Calculated properties

[HSE06 hybrid DFT] Ni2SnPbO6 (space group R3) (remark: doubtful: the cell and its end members may not have kept one structure): enthalpy of mixing ΔH_mix from the R-3 end members NiSnO3 and NiPbO3 = -65.11 meV per atom